Simulation summary

According to DFT-PBEsol, C2SiZr (P3m1) (under biaxial strain of +2.4% in the (0001) plane, other dimensions fixed) has an energy relative to the unstrained cell of 16.00 meV/atom and a mean in-plane stress, positive in tension of 7.993 GPa.
According to DFT (LDA), H5IrSr2 (I4mm) (uniaxial [001] strain of +3.6%) has an energy relative to the unstrained cell of 4.645 meV/atom and a uniaxial stress, positive in tension of 3.187 GPa.
According to r2SCAN+D3(BJ), Cd3Se2Te3Zn2 (R3m) ((0001) biaxial strain, ε = -0.75%) has an energy relative to the unstrained cell of 0.932 meV/atom and a mean in-plane stress, positive in tension of -0.685 GPa.
According to DFT-PBEsol, C4CuGaN4 (P-43m) (uniaxial [111] strain of -0.75%) has an energy relative to the unstrained cell of 0.067 meV/atom and a uniaxial stress, positive in tension of -0.145 GPa.
According to MACE-MPA-0 (machine-learned potential), CoGaNi2 (P4/mmm) (uniaxial [001] strain of -3%) has an energy relative to the unstrained cell of 4.255 meV/atom and a uniaxial stress, positive in tension of -3.557 GPa.
According to DFT (r2SCAN), ScInN2 (P-4m2) (-1.5% uniaxial strain along [001]) has an energy relative to the unstrained cell of 0.753 meV/atom and a uniaxial stress, positive in tension of -1.019 GPa.
At the DFT (r2SCAN) level, ilmenite-type GeO3Zn ((0001) biaxial strain, ε = -2.4%) shows an energy relative to the unstrained cell of 17.42 meV/atom and a mean in-plane stress, positive in tension of -12.07 GPa.
According to GFN1-xTB (tight binding), α-Ti (P6_3/mmc) (uniaxial [11-20] strain of -1%) has an energy relative to the unstrained cell of 0.696 meV/atom and a uniaxial stress, positive in tension of -1.737 GPa.
According to DFT (r2SCAN), As6Ga5In3P2 (R3m) ([1-100], [0001] shear strain component = +3.6%) has an energy relative to the unstrained cell of 3.274 meV/atom and a shear stress of 1.191 GPa.
At the DFT-PBEsol level, B1 CaO (uniaxial [110] strain of +0.8%) shows an energy relative to the unstrained cell of 0.452 meV/atom and a uniaxial stress, positive in tension of 1.517 GPa.
At the r2SCAN+D3(BJ) level, MgHgS2 (P3m1) (+0.75% uniaxial strain along [1-100]) shows an energy relative to the unstrained cell of 0.198 meV/atom and a uniaxial stress, positive in tension of 0.355 GPa.
At the DFT (r2SCAN) level, SZn (P3m1) ((11-20) biaxial strain, ε = -2%) shows an energy relative to the unstrained cell of 7.034 meV/atom and a mean in-plane stress, positive in tension of -2.888 GPa.
According to DFT-PBEsol, CaCu2GeTe4 (I-42m) ((100) biaxial strain, ε = -1.6%) has an energy relative to the unstrained cell of 1.310 meV/atom and a mean in-plane stress, positive in tension of -0.445 GPa.
According to r2SCAN+SOC, Au (Fm-3m) (uniaxial [001] strain of +3%) (remark: doubtful: the k-mesh, or the interpolation on it, may be too coarse) has an energy relative to the unstrained cell of 0.616 meV/atom.
According to AM05, cubic CaZrF6 (Fm-3m) (+1.6% biaxial strain in the (001) plane) has an energy relative to the unstrained cell of 5.054 meV/atom and a mean in-plane stress, positive in tension of 2.455 GPa.
At the DFT (r2SCAN) level, Cs2ThBr5I (I4mm) (-0.8% uniaxial strain along [100]) shows an energy relative to the unstrained cell of 0.118 meV/atom and a uniaxial stress, positive in tension of -0.115 GPa.
At the DFT-PBEsol level, Cl4InK2Rb (P2/m) ((001) biaxial strain, ε = -1.5%) shows an energy relative to the unstrained cell of 1.001 meV/atom and a mean in-plane stress, positive in tension of -0.341 GPa.
According to DFT (LDA), Al3Bi2GaP2 (R3m) ((0001) biaxial strain, ε = +1.5%) has an energy relative to the unstrained cell of 4.615 meV/atom and a mean in-plane stress, positive in tension of 1.911 GPa.
At the PET-OMat-S (machine-learned potential) level, 6H-SiC (P63mc) (+1.6% biaxial strain in the (0001) plane) shows an energy relative to the unstrained cell of 9.216 meV/atom and a mean in-plane stress, positive in tension of 8.492 GPa.
According to PET-OMat-S (machine-learned potential), NaO2Tb (I4_1/amd) ((001) biaxial strain, ε = +1%) has an energy relative to the unstrained cell of 1.882 meV/atom and a mean in-plane stress, positive in tension of 2.117 GPa.
At the DFT-PBEsol level, Al2As3Ga2Sb (C2) (under biaxial strain of -3% in the (001) plane, other dimensions fixed) shows an energy relative to the unstrained cell of 22.60 meV/atom and a mean in-plane stress, positive in tension of -5.312 GPa.
At the PET-MAD-S 1.6 (machine-learned potential) level, AlInN3Sc (P3m1) (uniaxial [1-100] strain of -0.75%) shows an energy relative to the unstrained cell of 0.661 meV/atom and a uniaxial stress, positive in tension of -2.641 GPa.
At the DFT (r2SCAN) level, Y2AlN3 (Immm) (+1.6% biaxial strain in the (010) plane) shows an energy relative to the unstrained cell of 7.461 meV/atom and a mean in-plane stress, positive in tension of 5.562 GPa.
According to DFT (r2SCAN), Al3PAs2 (P63mc) (-3% uniaxial strain along [1-100]) has an energy relative to the unstrained cell of 7.869 meV/atom and a uniaxial stress, positive in tension of -3.764 GPa.
According to SCAN+rVV10, tetragonal PtS ((110) biaxial strain, ε = -2.4%) has an energy relative to the unstrained cell of 10.83 meV/atom and a mean in-plane stress, positive in tension of -3.982 GPa.
According to MACE-MPA-0 (machine-learned potential), AsBaISr (R3m) ((11-20) biaxial strain, ε = -0.8%) has an energy relative to the unstrained cell of 0.719 meV/atom and a mean in-plane stress, positive in tension of -0.374 GPa.
According to DFT (r2SCAN), B2BaMgO5 (C2) ((100) biaxial strain, ε = -0.5%) has an energy relative to the unstrained cell of 0.236 meV/atom and a mean in-plane stress, positive in tension of -0.573 GPa.
At the DFT (r2SCAN) level, CsO2Tl (R-3m) ((0001) biaxial strain, ε = -0.75%) shows an energy relative to the unstrained cell of 1.186 meV/atom and a mean in-plane stress, positive in tension of -1.401 GPa.
According to DFT (r2SCAN), Li2O (Fm-3m) (uniaxial [110] strain of +2.4%) has an energy relative to the unstrained cell of 1.320 meV/atom and a uniaxial stress, positive in tension of 3.890 GPa.
At the r2SCAN+rVV10 level, ordered Si0.25Ge0.75 (R3m) ((0001) biaxial strain, ε = +3%) shows an energy relative to the unstrained cell of 22.58 meV/atom and a mean in-plane stress, positive in tension of 5.198 GPa.
According to DFT-PBEsol, Ga3Ge2O14SbSr3 (P321) ((0001) biaxial strain, ε = +1.5%) has an energy relative to the unstrained cell of 2.951 meV/atom and a mean in-plane stress, positive in tension of 2.287 GPa.
At the DFT (r2SCAN) level, Ca2O8Sn3 (C2/m) (uniaxial [010] strain of -2%) shows an energy relative to the unstrained cell of 3.250 meV/atom and a uniaxial stress, positive in tension of -3.786 GPa.